Compound & Space group & System & Functional & Ionization potential (IP) [eV] & experimental value \\
\hline
BeZnS$_2$(010) surface & Pmn2$_1$, orthorhombic & 14.5 Å film & rev-vdW-DF2+U & 6.29 & - \\
TlTaF6 & Fm-3m & (001) surface, 9.4 Å film & GGA-PBEsol & 8.45 & - \\
copper indium sulfide(11$\bar{2}$0) surface & R3m, rhombohedral & 7.8 Å film & HSE & 5.48 & CuInS2 (I-42d): ionisation energy = 5.05 eV \\
Ti$_2$SnO$_6$(10$\bar{1}$1) surface & P$\bar{3}$1m, trigonal & 12.4 Å film & HSE & 8.41 & - \\